Calculated properties

crystal	space group	method	remark	result
Ca<sub>2</sub>FeAsO<sub>6</sub>	P4mm	r²SCAN+U	-	average on-site plus induced spin moment μ<sub>s</sub> per Fe 5 μB
Bi2CoMnO6	C2/c	r²SCAN+U	-	average on-site plus induced spin moment μ<sub>s</sub> per Co 3 μB; average on-site plus induced spin moment μ<sub>s</sub> per Mn 3 μB
LiFeSi<sub>2</sub>O<sub>6</sub> pyroxene	P2<sub>1</sub>/c	r²SCAN+U	-	average on-site plus induced spin moment μ<sub>s</sub> per Fe 5 μB
SrCuCrSe<sub>3</sub>	P2<sub>1</sub>/m	DFT (r2SCAN)	-	average on-site plus induced spin moment μ<sub>s</sub> per Cr 3 μB
RuO<sub>2</sub>F	Pnna	DFT (r2SCAN)	-	average on-site plus induced spin moment μ<sub>s</sub> per Ru 2.18 μB
NiPt5Cu6	Immm	DFT (r2SCAN)	-	average on-site plus induced spin moment μ<sub>s</sub> per Ni 1.09 μB
Ca<sub>2</sub>FeAlO<sub>5</sub>	Pnma	DFT (r2SCAN)	-	average on-site plus induced spin moment μ<sub>s</sub> per Fe 4.81 μB
Gd<sub>2</sub>GeBr<sub>2</sub>	P-3m1	r²SCAN+rVV10	-	average on-site plus induced spin moment μ<sub>s</sub> per Gd 7 μB
CoPt(NH<sub>3</sub>)<sub>4</sub>(C<sub>2</sub>O<sub>4</sub>)<sub>2</sub>·4H<sub>2</sub>O	I222	r²SCAN+U+rVV10	-	average on-site plus induced spin moment μ<sub>s</sub> per Co 3 μB
LiBaVF6	C2	r²SCAN+U	-	average on-site plus induced spin moment μ<sub>s</sub> per V 2 μB
VPd<sub>3</sub>Pt<sub>2</sub>	Cmmm	DFT (r2SCAN)	-	average on-site plus induced spin moment μ<sub>s</sub> per V 1.39 μB
NdCo2Ge2	I4/mmm	DFT (r2SCAN)	With all its spins parallel, the crystal lies 32 meV per spin above this order in r2SCAN, which is far less than in the model. So its spins don't follow the model, and none of these values can be relied on	average on-site plus induced spin moment μ<sub>s</sub> per Co 0.97 μB
Mo(S<sub>2</sub>O<sub>5</sub>)(SO<sub>4</sub>)	Cc	r²SCAN+U	-	average on-site plus induced spin moment μ<sub>s</sub> per Mo 2 μB
MgCrRh<sub>6</sub>	P4/mmm	DFT (r2SCAN)	-	average on-site plus induced spin moment μ<sub>s</sub> per Cr 1.75 μB
CsAgMnSe2	I-4m2	DFT (r2SCAN)	-	average on-site plus induced spin moment μ<sub>s</sub> per Mn 4.89 μB
IrPd<sub>2</sub>Pt<sub>6</sub>	C2/m	DFT (r2SCAN)	-	average on-site plus induced spin moment μ<sub>s</sub> per Ir 0.47 μB; average on-site plus induced spin moment μ<sub>s</sub> per Pd 0.22 μB